Formula, Space group, System, Theory, Result
SnZrO3, R-3, "sheet, 1 layer", r²SCAN+rVV10, formation energy -2.67 eV per atom
VNbTi2O8, "Immm, no. 71", "Zr_{Ti} defect, 1-in-8 replacement", r2SCAN meta-GGA, calculated widest gap near the Fermi level 1.078 eV; calculated gap between filled and empty levels 0.289 eV